According to r²SCAN, monoclinic SnWO4 (P21/c) has a density of 7.09 g/cm³, an energy above competing phases of 47 meV/atom and a cohesive energy of 5.74 eV/atom.